Task: estimate the r2SCAN molecular dynamics result for the recoil ejection of Cl from the surface of aminated monoclinic HfO2(001), with 3.8 bridging NH2 and 3.8 bridging OH per nm², then modified (added HCl: 1.9 per nm²) (momentum imparted along the outward normal to Cl lying 0.96 Å below the uppermost atom and held to the surface by 2 Cl-Hf bonds, 1.06 nm² surface cell at 0 K) (remark: not checked against measurements).
Answer: estimated asymptotic outward kinetic energy of Cl for an initial recoil energy of 7.359 eV 0.42 eV and estimated asymptotic outward kinetic energy of Cl for an initial recoil energy of 8.031 eV 1.13 eV

Q: What does HSE06 on r2SCAN geometries give for an O atom (bonded to 1 Ga and 3 Zn at 1.89 to 2.06 Å) in a-GaZnO (Ga:Zn = 1:5) (sample 7, generated by quenching, no defect introduced) (remark: such values missed their lab check; a learned potential made the glass; the sign means little, as η is near 1)?
A: The ¹⁷O quadrupolar coupling constant C_Q is -2.50 MHz.

Task: estimate the ωB97X-D3(BJ) result for the transition state of the gas-phase abstraction SiH(CH3)3 + NH2 → SiH(CH2)(CH3)2 + NH3 (doublet path).
Answer: imaginary frequency ν‡ (absolute value) 1792 cm-1, net charge of the first reactant fragment from Hirshfeld population analysis 0.05 e and net spin population (α − β) on the first reactant moiety 0.47

Q: What does TASK on r2SCAN+rVV10 geometries give for 2H-MoS2:N (P63/mmc, [N] = 7.7×10²⁰ cm⁻³, 2.08% of S sites) (bulk layered material, ordered neutral dopants, lattice constants fixed at pristine r2SCAN+rVV10 values, SOC neglected) (remark: not checked against measurements; one dopant per cell can't show mixed charge states)?
A: The number of free holes per dopant atom is 1.

Task: estimate the r2SCAN+rVV10//rev-vdW-DF2 result for the reaction Rh(hfac)(CO)2* → Rh(CO)2* + hfac* on Rh(211) precovered with 11.2 B per nm² (1.78 nm² cell, hfac: hexafluoroacetylacetonate) (remark: the same calculation in rev-vdW-DF2 missed its lab check on clean surfaces' barriers; the surface itself rearranges; DFT didn't follow the whole path; the slab's lower magnetic state isn't used; it binds differently on the clean surface; the clean surface's value is doubtful).
Answer: transition-state destabilisation relative to the clean surface, both energies referenced to the gas (positive = less stable) 1.00 eV

Q: What does r2SCAN+rVV10 give for Mg/W co-doped zinc-blende AlN (37.5% Mg and 12.5% W, as fractions of cation sites) (cell and ions relaxed to zero stress, single Al24Mg18W6N48 SQS cell)?
A: The CN_eff(Al) is 3.7, the average bond length of Al is 1.888 Å, the CN_eff(Mg) is 3.8, the average bond length of Mg is 2.058 Å, the CN_eff(W) is 3.8 and the average bond length of W is 1.867 Å.

Task: estimate the r2SCAN on r2SCAN+rVV10 geometries result for a Cl atom (in Cl2HSi; bonded to Si; Cl-Si 2.11 Å) of reacted SiHCl3 (split into Cl2HSi (on O) and Cl (on In)) on In2O3(111) (bixbyite, clean surface) (0.56 nm⁻² coverage) (remark: other products may be lower).
Answer: ground-state QTAIM charge of Cl -0.76 e, Bader charge on core-ionised Cl, counting the hole's positive charge -0.01 e and ΔN_Bader of the adsorbate (core-hole state minus ground state, overestimates charge transfer) 0.15

Q: What does LDA on r2SCAN+rVV10 geometries give for an unsupported (110) slab of rutile TiO2 (space group P42/mnm) containing 6 cation layers (2×1 supercell, non-passivated, 1 Al_Ti and 1 F_O in each 38 Å² cell, dopants placed in the interior (middle) layers) (remark: not checked against measurements)?
A: The solution energy (taking up corundum and HF and giving off rutile TiO2 and H2O) is -0.425 eV per Al and the magnitude of the change in the vacuum-level step ΔE_vac due to doping is 0.20 eV.

Task: estimate the PBEsol on HSE06 geometries result for a Mg–Ag defect pair (Mg_Zn–Ag_Zn) in B4 zinc oxide (charge +1, spin 1, about C1 symmetry, nucleus: O with 3 Zn at 2.02 to 2.03 Å and 1 Ag at 2.13 Å, 2.13 Å from the atom with the most spin, mean of 2 alike).
Answer: a_iso(¹⁷O) -14.7 MHz, A_dip(¹⁷O) (A∥ = A_iso + 2A_dip) -17.8 MHz, ¹⁷O nuclear quadrupole coupling e²Qq/h -3.56 MHz and N↑ − N↓ in the atom's Voronoi cell 0.258 electrons

Q: What does transition-state theory on r2SCAN+rVV10 give for the reaction Si-O + H2S → Si-SH + H-O of one molecule with one Si-O bond in organosilicate glass (SiCOH) with CH2 as a quarter of its bridges (modelled as Si32C16O48H32) (at one 1.63 Å bond picked for a low transition state, with the attacked Si bonded to 3 O and 1 C, and the leaving O to 2 Si at an angle of 138° to the bond) (remark: not checked against measurements; the glass is a bond-switching model; may be several orders of magnitude too high; rough, as the saddle's unstable mode wasn't resolved; no tunnelling or back reaction)?
A: The log10 of the rate constant in s⁻¹ from the pre-reaction complex at 25 °C is -22.8 and the log10(r/s⁻¹) for the per-bond rate r at 25 °C and an equilibrium gas pressure of 1 bar is -23.1.

Q: What does r2SCAN meta-GGA give for wurtzite GaN co-doped with Be (4.17% of cation sites) and Zr (4.17% of cation sites) (cell and ions relaxed to zero stress, single Ga44Be2Zr2N48 SQS cell) (remark: the same calculation in r2SCAN+rVV10 missed its lab check)?
A: The electronic dielectric constant in the basal plane is 5.48 and the ε_∞ parallel to c is 5.65.

Task: estimate the HSE06 on r2SCAN geometries result for zirconium-doped anatase TiO2 (I41/amd), 6.25% Ti-site substitution, 1.8×10²¹ cm⁻³ (neutral dopants arranged periodically, fixed undoped r2SCAN cell, without spin-orbit interaction) (remark: not checked against measurements).
Answer: number of free carriers per dopant atom in the host bands 0.00, calculated energy gap of the pure host crystal 3.605 eV and calculated doped-supercell band gap (filled to empty bands, sampled k-points) 3.639 eV